crystal	symmetry	case	functional	near-Fermi-level density of states (DOS, window half-width ≈ 0.2 eV) [states/eV per atom]	energy difference ΔE with respect to the unstrained lattice [meV atom⁻¹]	uniaxial stress (tension positive) [GPa]
Hf4Nb4Mo	I4/mmm	+1.2% uniaxial strain along [100]	DFT (r2SCAN)	1.391	1.098	1.746